Simulation summary

[r2SCAN+SOC] Mg₂Cd₃Se₂Te₃ in Cm, monoclinic: reciprocal of the direction-averaged inverse hole effective mass = 0.311 m0